Compound; System; Functional; Remark; Result
wurtzite AlN; Mg(Al)–H(i) complex, charge +1, spin 1/2, about Cs symmetry, nucleus: N with 3 Al at 1.91 Å and 1 Mg at 2.23 Å, with the most spin; HSE06 hybrid DFT; -; net p-electron spin within the atom's projector augmented-wave sphere 0.415 electrons
bare Pd(111); ordered monolayer of the thiol C10H5F17S (R-SH → RS* + ½ H2, R = 1H,1H,2H,2H-perfluorodecyl), 2.54 molecules per nm², 1 per cell; rev-vdW-DF2; "not checked against measurements; r2SCAN+rVV10's magnetism here may be an artefact"; "grafting energy per molecule from the vapour onto the ungrafted surface (favourable when negative) -2.35 eV; energy change per unit area on reaction of the gas with the uncoated surface (negative if energy is released) -6.0 eV/nm²; bare-surface work function Φ_0 5.57 eV"
Q³ α-cristobalite SiO2(101) surface (4.9 SiOH nm⁻²); band of the free O-H stretch of hydrogen-bonded OH2 bonded to La (one mode per cell) at the reacting site after the step La-O-H* + Hf(NMe2)4 → La-O-Hf(NMe2)3* + HNMe2 (earlier: LaCp3 binds at O-H and loses Cp as CpH, then H2O replaces the grafted group's Cp with OH, releasing CpH (twice)), A_cell = 1.6 nm²; GGA-PBEsol; "such values missed their lab check in r2SCAN+rVV10; another conformer than in r2SCAN+rVV10; other bonds also changed, which the equation doesn't show; the product may have lower forms"; harmonic vibrational frequency 3742 cm^-1
transition state of oxygen in-diffusion at the (10-11) surface of ruthenium; most weakly bound O adatom at a coverage of 15.1 atoms/nm² (10 per cell), the rest remaining adsorbed, between its most stable surface site and its most stable subsurface site within 2.15 Å of the surface; rev-vdW-DF2; the highest saddle may be that of a move along the surface; "wavenumber ν̃ of the lower of two localised O modes across the path in a static lattice 501 cm^-1; O vibrational frequency (higher of two transverse modes, frozen lattice) 560 cm^-1"